Compound & Space group & Theory & Result \\
\hline
C14H14N2O & P-1 & r²SCAN+rVV10 & electron effective mass along [100] 3.3 m_0; effective electron mass at 13° to the b* axis 10 m_0 \\
tetragonal Pd$_{9}$CuBi$_{2}$ & P4/mmm, #123 & r²SCAN & maximum ρλ over the transport axes 22.0 ×10⁻¹⁶ Ω m² \\
monoclinic Y$_{2}$Mg$_{3}$Cu$_{2}$ & C2/m, #12 & r²SCAN & electronic DOS at the Fermi energy 0.65 per eV per atom \\
monoclinic ordered Ba$_{0.5}$Sr$_{0.5}$Sb$_{2}$ & Pm, #6 & r²SCAN+rVV10 & real part ε$_{1}$ of the complex permittivity for 633 nm light 9.7; imaginary relative permittivity (2nk) at 633 nm 14 \\
Ce1 Cl7 Na3 & Cm & r²SCAN+rVV10 shifted to the HSE06 gap & RI (long-wavelength limit) 1.84; electronic contribution to the dielectric constant 3.37; refractive index n (λ = 589 nm) 2.01; birefringence in the long-wavelength limit 0.061; birefringence value (Δn) at λ = 589 nm 0.165; absorption threshold for vertical transitions at α = 1 μm⁻¹ 2.29 eV \\
La3Co2Sn7 & Cmmm & r²SCAN & closest Co–Sn contact distance 2.50 angstrom; closest La–Sn contact distance 3.27 angstrom \\
Rb2EuMgSb2 & P-4m2 & r²SCAN+rVV10 & n(Rb 4p) per atom summed over filled states 6.0; Rb 4p-band center vs. VBM (occupied states) -12.93 eV; n(Eu 5d) per atom summed over filled states 1.8; n(Eu 4f) per atom summed over filled states 6.9; Eu 4f-band center vs. VBM (occupied states) -0.04 eV; n(Sb 5s) per atom summed over filled states 1.6 \\
tetragonal BaNiGa$_{6}$ & P4/mmm, #123 & r²SCAN & Ba 5d partial density of states at the Fermi level per eV per Ba atom 0.30; Ni 3d partial density of states at the Fermi level per eV per Ni atom 0.26; Ga 4s partial density of states at the Fermi level per eV per Ga atom 0.030; Ga 4p partial density of states at the Fermi level per eV per Ga atom 0.21 \\
trigonal Tl$_{6}$Si$_{2}$O$_{7}$ & P$\bar{3}$, #147 & r²SCAN shifted to the HSE06 gap & RI (long-wavelength limit) 2.12; electronic contribution to the dielectric constant 4.51; refractive index n (λ = 589 nm) 2.26; birefringence in the long-wavelength limit 0.005; birefringence value (Δn) at λ = 589 nm 0.010; absorption threshold for vertical transitions at α = 1 μm⁻¹ 3.00 eV \\
monoclinic FeH$_{2}$Br$_{5}$ & P2$_{1}$/m, #11 & r²SCAN+U+rVV10 & energy above the convex hull 71 meV per atom; crystallographic density D$_{x}$ 3.26 g/cm3 \\
orthorhombic Ca$_{5}$Ga$_{2}$N$_{4}$ & Cmce, #64 & r²SCAN & bulk modulus K 75 GPa \\
orthorhombic Y$_{3}$InP & Pnma, #62 & r²SCAN+rVV10 & rigidity modulus 38.9 GPa; Young's modulus 97.1 GPa; lateral contraction ratio ν 0.25; crystallographic density D$_{x}$ 5.10 g/cm3; bulk modulus (K) 63.4 GPa; Ranganathan–Ostoja-Starzewski anisotropy index 0.61 \\
trigonal Rb$_{3}$Ag$_{2}$CaBr$_{9}$ & P$\bar{3}$m1, #164 & r²SCAN+rVV10 & ΔE$_{f}$ -1.38 eV atom⁻¹ \\
Se5 Sm2 U1 & Pnma & r²SCAN+rVV10 & average QTAIM atomic volume of Sm 18.4 Å3; average QTAIM atomic volume of U 19.8 Å3; average QTAIM atomic volume of Se 28.7 Å3 \\
orthorhombic Sc$_{6}$Ni$_{5}$Al & Cmmm, #65 & r²SCAN & electronic DOS at the Fermi energy 0.70 per eV per atom \\
rhombohedral KLaS$_{2}$ & R$\bar{3}$m, #166 & r²SCAN+rVV10 & electron effective mass m* 0.69 m_0 \\
monoclinic SrCuNiF$_{6}$ & C2, #5 & r²SCAN+U & pressure derivative of the band gap -15.3 meV/GPa; theoretical band-gap deformation potential dE_g/d ln V 1.09 eV; theoretical hydrostatic deformation potential of the lowest direct gap (dE/d ln V) 1.09 eV; slope of ln(magnetic moment) vs. ln(volume) 0.02; bulk modulus (K) 71.4 GPa \\
tetragonal RbAmTe$_{4}$ & P4/nbm, #125 & r²SCAN+rVV10 & ΔE$_{f}$ -0.99 eV atom⁻¹ \\
Cu2GaF6 & Pnnm & HSE06 & theoretical E$_{g}$ 0.46 eV \\
orthorhombic LaYbS$_{3}$ & Pnma, #62 & r²SCAN & n(S 3p) per atom summed over filled states 4.7; S 3p-band center vs. VBM (occupied states) -1.82 eV \\
Y4AgBiS8 & R3m & r²SCAN+rVV10 shifted to the HSE06 gap & index of refraction at 589 nm for light polarized perpendicular to the c-axis 2.65; n (E ∥ c, λ = 589 nm) 2.68 \\
monoclinic CaTaO$_{2}$N & P2$_{1}$/c, #14 & r²SCAN & average QTAIM atomic volume of Ca 11.6 Å3; average QTAIM atomic volume of Ta 9.3 Å3; average QTAIM atomic volume of O 12.7 Å3; average QTAIM atomic volume of N 14.6 Å3 \\
hexagonal ZnSc$_{3}$N$_{2}$ & P6$_{3}$/mmc, #194 & r²SCAN & average QTAIM atomic volume of Zn 26.8 Å3; average QTAIM atomic volume of Sc 10.1 Å3; average QTAIM atomic volume of N 14.3 Å3 \\
monoclinic Ca$_{4}$Ni$_{3}$(CN)$_{2}$C & C2/m, #12 & r²SCAN & bulk modulus K 84 GPa \\